Mg5Si2O8F2 in P2_1/c, no. 14
functional: r²SCAN
formation energy per atom: -3.22 eV/atom

ordered Mg0.5Cd0.5Se in Pmc2_1, no. 26
functional: r2SCAN+rVV10
formation energy per atom: -1.09 eV/atom

BaCa2In6O12 in P-6, no. 174
functional: r²SCAN
formation energy per atom: -2.24 eV/atom

ordered Mg0.8Cd0.2Se in P3m1, no. 156
functional: r2SCAN+rVV10
formation energy per atom: -1.31 eV/atom

Ba3GeS5 in Pnma, no. 62
functional: r2SCAN+rVV10
formation energy per atom: -1.90 eV/atom

WMo2Te2Se4 in P3m1, no. 156
functional: r2SCAN+rVV10
formation energy per atom: -0.52 eV/atom

V3Te4 in C2/m, no. 12
functional: r²SCAN
formation energy per atom: -0.59 eV/atom

SrZn2As2 in P-3m1
functional: r²SCAN
formation energy per atom: -0.81 eV/atom

W3Te2Se4 in P-6m2, no. 187
functional: r2SCAN+rVV10
formation energy per atom: -0.40 eV/atom

C4H8BNaO4 in C2/c
functional: r2SCAN+rVV10
formation energy per atom: -0.80 eV/atom

ZrSi2O6 in C2/c, no. 15
functional: r²SCAN
formation energy per atom: -3.23 eV/atom

beta-AgVO3 in Cm, no. 8
functional: r²SCAN
formation energy per atom: -1.85 eV/atom